crystal & symmetry & case & functional & calculated forbidden gap width at the crystal surface [eV] \\
\hline
La2Ti4O11(0 0 1) surface & No. 15 & top layer 2 O, then LaTiO & DFT (r2SCAN) & 3.41 \\